First-principles data

1. 2H-aluminium nitride, carbon atom occupying a nitrogen lattice site adjacent to a magnesium atom occupying an aluminum lattice site, charge state 0, S = 1, approximately Cs symmetry: r2SCAN on HSE06 geometries (remark: the ground state is unsure) total aluminum spin population 0.13 electrons, total carbon spin population 1.27 electrons, total magnesium spin population 0.06 electrons, total nitrogen spin population 0.54 electrons
2. alpha-aluminum(III) oxide, magnesium atom occupying an aluminum lattice site adjacent to an yttrium atom occupying an aluminum lattice site, charge state +2, total spin 3/2, approximate point group C1: DD-PBE0 on HSE06 geometries total aluminum spin population -0.06 electrons, total magnesium spin population 0.00 electrons, total oxygen spin population 3.05 electrons, total yttrium spin population 0.01 electrons